Ge2SSe, sheet; r2SCAN+rVV10; VBM depth below vacuum: 4.43 eV
ZnCdF4, sheet, uniaxial strain of +2.4% parallel to the shortest primitive vector; DFT-PBEsol; VBM depth below vacuum: 8.73 eV
AsI3, sheet; PW91; VBM depth below vacuum: 6.11 eV
HfS2, sheet; r2SCAN+rVV10; VBM depth below vacuum: 6.71 eV
CdF2, sheet; DFT (r2SCAN); VBM depth below vacuum: 9.14 eV
Ti2N2FBr, sheet, biaxial in-plane strain ε = +1%; hybrid DFT (HSE06) (remark: doubtful); VBM depth below vacuum: 7.18 eV
Bi3Tl2Pt4Br3, sheet, in the unit cell of Pt4Tl2Bi3I3; DFT-PBE (remark: doubtful); VBM depth below vacuum: 4.93 eV
HfZrSiGeTe8, sheet, +2% uniaxial strain along a shortest lattice vector, other dimensions held; HSE06@PBE; VBM depth below vacuum: 5.11 eV
CdCl2, sheet, biaxial in-plane strain ε = +1%; PW91; VBM depth below vacuum: 8.13 eV
GaInSSe, sheet; rSCAN; VBM depth below vacuum: 6.24 eV
NiClI, sheet, -1.2% biaxial strain in its plane; DFT-PBE (remark: doubtful); VBM depth below vacuum: 4.54 eV
SnPt2Se6, sheet, +0.5% biaxial strain in its plane; DFT-PBEsol; VBM depth below vacuum: 5.46 eV
SbP, sheet; DFT (r2SCAN); VBM depth below vacuum: 4.09 eV
VSn2S4Se2, sheet; DFT (r2SCAN) (remark: doubtful); VBM depth below vacuum: 6.20 eV
Pb3ICl5, sheet; revPBE (remark: doubtful); VBM depth below vacuum: 6.82 eV
ZrS2, sheet, +1.2% uniaxial strain in its plane, at right angles to a shortest lattice vector; HSE06@PBE; VBM depth below vacuum: 6.92 eV
Al3P2N, sheet; DFT-PBE; VBM depth below vacuum: 4.71 eV
Ga4TeSeS2, sheet; r2SCAN+D3(BJ) (remark: doubtful); VBM depth below vacuum: 5.75 eV
InS, sheet, uniaxial strain ε_yy = +0.75%, y in-plane and ⊥ shortest lattice vector; DFT-PBEsol; VBM depth below vacuum: 6.38 eV
Ga2SeS, sheet; DFT (r2SCAN) (remark: doubtful); VBM depth below vacuum: 6.15 eV
GaAlIn4S6, sheet, in the unit cell of In4AlGaSe6; DFT-PBEsol (remark: doubtful); VBM depth below vacuum: 6.17 eV
GaSe, sheet; DFT-PBE; VBM depth below vacuum: 5.81 eV
PtSnS2Se2, sheet, uniaxial strain of +2% in the sheet plane, transverse to the shortest primitive vector, no Poisson relaxation; PBE0@PBE (remark: doubtful); VBM depth below vacuum: 6.37 eV
As2Te2Se, sheet; PBE+D4; VBM depth below vacuum: 4.87 eV
Sb4Ga2Se6Te3, sheet, biaxial in-plane strain ε = +1%; DFT-PBE (remark: doubtful); VBM depth below vacuum: 4.79 eV
WSe2, sheet, on the lattice of WS2; DFT (LDA); VBM depth below vacuum: 5.24 eV
InSe, sheet, uniaxial strain ε_yy = +0.8%, y in-plane and ⊥ shortest lattice vector; DFT (r2SCAN); VBM depth below vacuum: 6.21 eV
CdGeI4, sheet; DFT-PBE; VBM depth below vacuum: 6.19 eV
W4Se7S, sheet; DFT-PBE (remark: doubtful); VBM depth below vacuum: 5.06 eV
WSSe, sheet; DFT (LDA) (remark: doubtful); VBM depth below vacuum: 6.05 eV
GaGeTe, sheet; MS2; VBM depth below vacuum: 5.17 eV
Sb2Se3, sheet; LAK; VBM depth below vacuum: 5.19 eV